Simulation summary

Compound	Space group	Case	Theory	Near-Fermi-level density of states (DOS, window half-width ≈ 0.4 eV) [states/eV per atom]
P$_3$Pd$_6$Y$_2$	P31m, no. 157	point defect Y$_\text{Pd}$[0] (3-fold site), simulation box of 33 atoms	r²SCAN-L	0.443